| compound | theory | remark | 200 °C forward rate constant per site at unit coverages, log10(k/s⁻¹) | 300 °C forward rate constant per site at unit coverages, log10(k/s⁻¹) | 400 °C forward rate constant per site at unit coverages, log10(k/s⁻¹) |
|---|---|---|---|---|---|
| elementary step Ru(C2H5)Cl(CO)3* + H* → RuCl(CO)3* + C2H6* on Al/Ru-terminated RuAl(110) | harmonic transition-state theory on RPBE//rev-vdW-DF2 | a ligand is bound by another atom than usual | -4.2 | -0.8 | 1.6 |